Crystal & Space group & System & Functional & Remark & Substitution energy [eV] \\
\hline
K2TaNbO6 & No. 5 & Cl_O (site 1 of 5), 1 in 18 & PBEsol & doubtful: the cells may differ in a second way, such as a distortion that only some of them made, so their differences needn't come from the stated change & 2.62 \\